r2SCAN predicts that Mg2TaAlB8 (P6/mmm, #191) has a states at Fermi level with spin-orbit coupling of 0.17 per eV per atom and a cohesive energy with spin-orbit coupling of 5.68 eV/atom. r2SCAN gives SrPt2Al2 (P4/nmm, #129) a width of hyperbolic range of 0.00 eV and a mean interband ε2 from 800 to 2500 nm of 42. r2SCAN gives BaAg6Se4 (P-6m2, #187) a volume of 22.3 Å³/atom. r2SCAN predicts that Ti3CrIr2 (P4/mmm, #123) has a mean Bader basin volume (Ti) of 9.5 Å³, a mean Bader basin volume (Cr) of 15.8 Å³ and a mean Bader basin volume (Ir) of 21.3 Å³. r2SCAN with spin–orbit coupling predicts that BaCaSiS4 (P21/m, #11) has a valence spin splitting of 0.00 meV, a valence spin splitting coefficient α of 0.00 eV Å, a conduction spin splitting of 0.00 meV and a conduction spin splitting coefficient α of 0.00 eV Å. r2SCAN predicts that SrSb2O6 (P63/mcm, #193) has a bulk over shear modulus of 2.26, a longitudinal sound speed of 5.50 km/s, a transverse sound speed of 2.90 km/s, a mean sound speed of 3.24 km/s, a Debye temperature of 395 K and a minimum lattice thermal conductivity of 1.1 W/(m K). HSE06 gives HgNpSnCl6 (P312, #149) a calculated least direct gap of 1.52 eV. r2SCAN gives CaIn2As2O7 (R32, #155) a mean electron mass of 1.00 m_e. r2SCAN+U gives Ba2CoInO5 (P21, #4) an elastic constant (C44) of 36.3 GPa, an elastic constant (C55) of 47.8 GPa, an elastic constant (C66) of 42.0 GPa, an elastic constant (C15) of 0.0 GPa, an elastic constant (C25) of 0.2 GPa and an elastic constant (C35) of -1.0 GPa. r2SCAN+rVV10 gives rock-salt TbTe a bulk modulus of 72 GPa. r2SCAN gives Ba2Au3GaAl4 (P-4m2, #115) a calculated band gap of 0.00 eV. r2SCAN+rVV10 predicts that Pb2ReF8 (P-1, #2) has an electrons per atom (filled shells, Pb 6s) of 1.9, a band centre from the valence band top (filled shells, Pb 6s) of -6.17 eV, an electrons per atom (filled shells, Pb 6p) of 0.7, a band centre from the valence band top (filled shells, Pb 6p) of -5.10 eV, an electrons per atom (filled shells, Re 5d) of 4.3 and a band centre from the valence band top (filled shells, Re 5d) of -3.42 eV.